First-principles data

dissociative electron capture by gaseous SeCl(NH2) to form the SeCl⁻ anion and neutral NH2; PBE0-D3(BJ)//ωB97X-D3(BJ) (remark: not checked against measurements); thermodynamic threshold energy at 0 K 0.25 eV